Computed values

compound, space group, method, ε∞ (r2SCAN)
Ba3Ti2O7, Fmm2, r²SCAN, 4.86